ordered TiSi₀.₅Ge₀.₅(010) surface [#11], d_slab = 5.4 Å
functional: DFT-PBEsol
mean nearest-neighbour (NN) spacing: 2.477 Å
vertical distance between the film's topmost and bottommost nuclei: 4.086 Å
closest atom–atom distance: 2.365 Å